First-principles data

## BeCdZn2Se4 (Pmm2)
PBEsol results
ΔEf: -0.64 eV atom⁻¹

## ordered MoS1.5Se0.5 (Pm)
OFR2 results
remark: doubtful: it includes the strain energy of another functional's geometry
ΔEf: -0.79 eV atom⁻¹

## Hf3NbC2N2 (Cmmm)
r²SCAN results
ΔEf: -1.40 eV atom⁻¹

## Mg3ZnSeTe3 (Cm)
LDA results
remark: doubtful: it includes the strain energy of another functional's geometry
ΔEf: -0.78 eV atom⁻¹

## ScSb3Se2Te4 (R3m)
r2SCAN+rVV10 results
ΔEf: -0.53 eV atom⁻¹

## Y4RuAg3 (P4/mmm)
HSE06 results
ΔEf: -0.40 eV atom⁻¹

## Sr3PdAl3Ge2 (P-62m)
HSE06 results
remark: doubtful: it includes the strain energy of another functional's geometry
ΔEf: -0.56 eV atom⁻¹

## CsNa2Au3 (P4/mmm)
rSCAN results
remark: doubtful: it includes the strain energy of another functional's geometry
ΔEf: -0.25 eV atom⁻¹

## B2Al2NAs2P (P1)
PET-OMat-S (machine-learned potential) results
ΔEf: -0.28 eV atom⁻¹

## LiTaF6 (Fm-3m)
MS-B86bl results
ΔEf: -3.08 eV atom⁻¹

## Ti6PdCu (Pm-3)
PET-OMAD-S (machine-learned potential) results
ΔEf: -0.21 eV atom⁻¹

## V2AlO (P63/mmc)
SCAN results
remark: doubtful: it includes the strain energy of another functional's geometry
ΔEf: -1.18 eV atom⁻¹

## Sb2SeSTe (Cc)
WC results
remark: doubtful: it includes the strain energy of another functional's geometry
ΔEf: -0.09 eV atom⁻¹

## Ca2PtPd (Fm-3m)
RPA@r2SCAN results
ΔEf: -0.74 eV atom⁻¹

## Cd3Zn3S4Te2 (P3m1)
r²SCAN results
ΔEf: -0.75 eV atom⁻¹

## CaScPt2Ga2 (P-3m1)
SCAN+rVV10 results
ΔEf: -1.18 eV atom⁻¹

## Rh2NiInB (P4/mmm)
PBEsol results
ΔEf: -0.38 eV atom⁻¹

## CaPd3B (P4mm)
HSE06 results
ΔEf: -0.66 eV atom⁻¹

## MnFeAl2 (P4/mmm)
HSE06 results
remark: doubtful: it relaxed to a cell whose proportions differ from the given one's by over 8%
ΔEf: -0.10 eV atom⁻¹

## MoAlSb (I4mm)
r²SCAN results
ΔEf: -0.15 eV atom⁻¹

## SrAuZn2Sn (Imm2)
r²SCAN results
ΔEf: -0.46 eV atom⁻¹

## HfMo2C3 (P-3m1)
AM05 results
ΔEf: -0.30 eV atom⁻¹

## Y3Sb2S (P-3m1)
r²SCAN results
ΔEf: -1.67 eV atom⁻¹

## ZnGa2HfN4 (I-42m)
PET-OMat-S (machine-learned potential) results
ΔEf: -0.70 eV atom⁻¹